DFT results

Crystal	Space group	System	Method	Remark	Result
W	Im-3m, no. 229	freestanding 0.45-nm-thick (110)-oriented thin film, thickness 2 ML, temperature 300 K, current direction [1-1-1]	RPBE on rescaled r2SCAN geometries	not checked against measurements	ballistic conductance per width (Fermi level shifted by -0.2 eV) 8.32 G₀/nm; ballistic conductance per width (Fermi level shifted by -0.1 eV) 8.33 G₀/nm; ballistic conductance per width (Fermi level shifted by +0.1 eV) 8.46 G₀/nm; ballistic conductance per width (Fermi level shifted by +0.2 eV) 8.36 G₀/nm
MoP	P-6m2	free-standing 0.8 nm thick (0001) film, 5 atomic layers, both faces Mo-terminated, with 5.5 H atoms/nm² adsorbed in an ordered layer on the top face, 300 K, current along [11-20]	PBEsol on rescaled r2SCAN geometries	not checked against measurements; functionals differ widely on its moments	ballistic conductance per width 7.87 G₀/nm; ballistic conductance per cross-sectional area 0.772 ×10¹⁵ S/m²; ratio to the bulk's ballistic conductance per area 1.23; ratio to the bulk's conductivity (at the same constant relaxation time) 0.465; ratio to the clean film's ballistic conductance (along the same crystal direction) 0.744
Os	P63/mmc	free-standing 1.51 nm thick (0001) film, 7 atomic layers, 300 K, current along [11-20]	PBEsol + non-self-consistent spin-orbit coupling on rescaled r2SCAN geometries	not checked against measurements	ballistic conductance per width 25.0 G₀/nm; ballistic conductance per cross-sectional area 1.29 ×10¹⁵ S/m²; ratio to the bulk's ballistic conductance per area 1.14; ratio to the bulk's conductivity (at the same constant relaxation time) 1.01
ZrN	Fm-3m, no. 225	freestanding 0.49-nm-thick (110)-oriented thin film, thickness 3 ML, temperature 300 K, current direction [001]	PBEsol on rescaled r2SCAN geometries	not checked against measurements	ballistic conductance per width 3.83 G₀/nm; ballistic conductance per cross-sectional area 0.615 ×10¹⁵ S/m²; ratio to the bulk's ballistic conductance per area 0.581; ratio to the bulk's conductivity (at the same constant relaxation time) 0.264; share of the ballistic conductance in the majority spin channel 49 %
TiN	Fm-3m, no. 225	freestanding 0.45-nm-thick (110)-oriented thin film, thickness 3 ML, temperature 300 K, current direction [001]	PBEsol on rescaled r2SCAN geometries	not checked against measurements	ballistic conductance per width (Fermi level shifted by -0.2 eV) 4.36 G₀/nm; ballistic conductance per width (Fermi level shifted by -0.1 eV) 4.63 G₀/nm; ballistic conductance per width (Fermi level shifted by +0.1 eV) 4.68 G₀/nm; ballistic conductance per width (Fermi level shifted by +0.2 eV) 4.44 G₀/nm
Mo	Im-3m, no. 229	freestanding 1.34-nm-thick (110)-oriented thin film, thickness 6 ML, temperature 300 K, current direction [1-1-1]	RPBE on rescaled r2SCAN geometries	not checked against measurements	ballistic conductance per width 23.4 G₀/nm; ballistic conductance per cross-sectional area 1.35 ×10¹⁵ S/m²; ratio to the bulk's ballistic conductance per area 1.10; ratio to the bulk's conductivity (at the same constant relaxation time) 0.915
RuAl	Pm-3m	free-standing 2.95 nm thick (110) film, 14 atomic layers, with 7.9 O atoms/nm² adsorbed in an ordered layer on the top face, 300 K, current along [1-10]	PBEsol on rescaled r2SCAN geometries	not checked against measurements; functionals differ widely on its moments	ballistic conductance per width 31.6 G₀/nm; ballistic conductance per cross-sectional area 0.832 ×10¹⁵ S/m²; ratio to the bulk's ballistic conductance per area 0.607; ratio to the bulk's conductivity (at the same constant relaxation time) 0.469; ratio to the clean film's ballistic conductance (along the same crystal direction) 0.895
CoSi	P2<sub>1</sub>3, no. 198	freestanding 0.44-nm-thick (100)-oriented thin film, 8-atomic-layer slab, Co/Si termination on both sides, each cleaved 1.32 Å above the next Co/Si layer, in-plane current along the more conductive <100> direction at 300 K	r2SCAN meta-GGA	not checked against measurements; magnetic here, unlike the bulk, perhaps spuriously; functionals differ widely on its moments	ballistic conductance per width (Fermi level shifted by -0.2 eV) 1.35 G₀/nm; ballistic conductance per width (Fermi level shifted by -0.1 eV) 1.47 G₀/nm; ballistic conductance per width (Fermi level shifted by +0.1 eV) 1.68 G₀/nm; ballistic conductance per width (Fermi level shifted by +0.2 eV) 2.43 G₀/nm